{"compound": "reaction Ti(Cp)* → Ti(cyclo[CCHCHCHCH])* + H* on N/Ti-terminated TiN(100)", "method": "rev-vdW-DF2", "remark": "this method puts whole depositions too far uphill", "reaction energy for separately adsorbed reactants and products [eV]": 0.96}